DFT results

Compound & System & Method & ²⁷Al C$_{Q}$ [MHz] & Spin-up minus spin-down electron count in the atom's Voronoi cell [electrons] \\
\hline
wurtzite aluminum nitride & N-site vacancy neighboring a Zr-for-Al substitution (V$_\text{N}$–Zr$_\text{Al}$), charge +1, spin 1/2, about Cs symmetry, nucleus: Al with 4 N at 1.87 to 1.89 Å, 3.18 Å from the atom with the most spin, mean of 2 alike & r2SCAN on HSE06 geometries & -3.26 & 0.003 \\